Calculated properties

1. 6-layer WSe2 multilayer stacked AbA BcB CaC AbA CaC AbA from the bottom up, stacking listed bottom to top, anions in uppercase: rev-vdW-DF2 (remark: not checked against measurements; sensitive to the choice of valence shells) spacing between the facing atomic planes of layers 1 and 2 (from the bottom) 3.182 Å, spacing between the facing atomic planes of layers 2 and 3 (from the bottom) 3.183 Å, spacing between the facing atomic planes of layers 3 and 4 (from the bottom) 3.184 Å, spacing between the facing atomic planes of layers 4 and 5 (from the bottom) 3.183 Å, spacing between the facing atomic planes of layers 5 and 6 (from the bottom) 3.183 Å